Computed values

Compound; Space group; System; Theory; Remark; Vacancy trapping energy of interstitial fluorine neglecting zero-point energy (positive when trapping is favorable) [eV]; F–vacancy binding energy (relative to interstitial F, positive for attraction, with r2SCAN ZPE correction) [eV]
TiN; Fm-3m; F trapped at a vacancy of Ti, F next to 3 Ti and 4 N; r2SCAN+rVV10 on rescaled r2SCAN geometries; not checked against measurements; 2.02; 2.04